DFT results

When GaScO3 (R32, rhombohedral) is calculated with r2SCAN+D3(BJ)-ATM (remark: doubtful), the hole effective mass (harmonic mean over directions) is 1.419 m₀.

When GaHgI4 (P-1, triclinic) is calculated with LDA (remark: without LO-TO splitting), the highest optical phonon frequency at Γ is 246 cm^-1.

When Zn2AuLa (R3m, rhombohedral) is calculated with PBEsol, the DOS within ~0.2 eV of E_F is 0.866 states/eV per atom, the avg. Fermi velocity v_F is 3.696 10⁵ m/s, the Hill-averaged shear modulus G_H is 21.09 GPa, the E_VRH is 57.91 GPa, the second-order elastic constant C11 is 123.0 GPa and the second-order elastic constant C12 is 61.30 GPa.

When MnCuGdGe2 (I-4m2, tetragonal) is calculated with HSE06, the calculated energy gap is 0.00 eV.